formula	case	theory	remark	reaction threshold energy from thermochemistry at 0 K [eV]
gas-phase dissociative electron attachment e⁻ + TePh2 → TePh + Ph⁻	-	r2SCAN-D4//ωB97X-D3(BJ)	not checked against measurements	1.61
the gas-phase dissociative electron attachment e⁻ + TiCl4(CO) → TiCl3(CO)⁻ + Cl	-	CCSD(T)//ωB97X-D3(BJ)	not checked against measurements; some of this molecule's thresholds have a large triples correction	0.84
gas-phase dissociative electron attachment e⁻ + WCl4(OiPr)2 → WCl4(OiPr) + OiPr⁻	-	B2GP-PLYP-D3(BJ)//ωB97X-D3(BJ)	not checked against measurements	1.57
gas-phase dissociative electron attachment e⁻ + BMe2(OPh) → BMe2⁻ + OPh	-	CCSD(T)//ωB97X-D3(BJ)	not checked against measurements	4.98
gas-phase dissociative ionization e⁻ + Pt(OH)(hfac) → Pt(hfac) + OH⁺ + 2 e⁻	hfac: hexafluoroacetylacetonato	PBE0-D3(BJ)//ωB97X-D3(BJ)	not checked against measurements	16.39
gas-phase dissociative electron attachment e⁻ + CrCp(NH2) → CrCp + NH2⁻	-	ωB97M-V//ωB97X-D3(BJ)	not checked against measurements	3.02
gas-phase dissociative electron attachment e⁻ + CrO2Et2 → Cr(O)Et2 + O⁻	-	r2SCAN-D4//ωB97X-D3(BJ)	not checked against measurements; the double hybrid and the other functionals disagree	4.40
electron-induced dipolar dissociation of gaseous Fe(CO)3(PF3) into Fe(CO)3⁺ and PF3⁻	-	PBE0-D3(BJ)//ωB97X-D3(BJ)	not checked against measurements; a ground state's spin is unsure	8.63
gas-phase ion-pair formation e⁻ + BH(iPr)2 → BH(iPr)⁺ (rearranged) + iPr⁻ + e⁻	-	ωB97M-V//ωB97X-D3(BJ)	not checked against measurements	10.95
gas-phase dissociative electron attachment e⁻ + MgCl(OSiMe3) → Mg(OSiMe3)⁻ + Cl	-	CCSD(T)//ωB97X-D3(BJ)	not checked against measurements	3.33
gas-phase dissociative ionization e⁻ + WOCl4(py) → WCl4(py) + O⁺ + 2 e⁻	py: pyridine	r2SCAN-D4//ωB97X-D3(BJ)	not checked against measurements	19.78
gas-phase ion-pair formation e⁻ + GaCl3(SMe2) → GaCl2(SMe2)⁺ + Cl⁻ + e⁻	-	CCSD(T)//ωB97X-D3(BJ)	not checked against measurements	7.36